DFT results

(100)-oriented KNa2VO4 surface in I-42m, film thickness 5.7 Å by DFT-HSE06 => mean distance to the nearest neighbour 1.945 Å, distance between the film's outermost nuclei 4.454 Å, shortest distance between two atoms 1.676 Å
VRu3Si2 in P4/mmm, neutral Ru-on-Si antisite defect, relative to the pure elements, supercell of 24 atoms by PET-OMat-S (machine-learned potential) => formation energy 2.55 eV
In4NPAs2 in Pm, In-site Cd (site 1 of 4), on 1 of 16 sublattice sites by DFT-HSE06 => computed gap between filled and empty levels 0.000 eV
Ga4P2AsSb in Pm, neutral Ga vacancy (next to 3 P and 1 Sb), 32-atom cell, from the pure elements by DFT-PBEsol => formation energy 2.45 eV
(11-20)-oriented Sr3SSe2 surface in P-3m1, film thickness 8.7 Å by HISS => computed band gap 3.17 eV
ordered Hf0.75Zr0.25Co in R-3m by DFT-PBEsol => density of states within about 0.4 eV of the Fermi level 0.991 states/eV per atom, spin polarisation near the Fermi level -5.20 %, largest spin moment on one atom 0.636 μB
CaMg5InGa in C2/c by rMS-RPBEl => volume 24.7 Å³ per atom
Ru7Ge2Si5 in P4/mmm, Al substituting for Si (site 2 of 3), 20% Al by DFT-HSE06 => density of states within about 0.4 eV of the Fermi level 0.158 states/eV per atom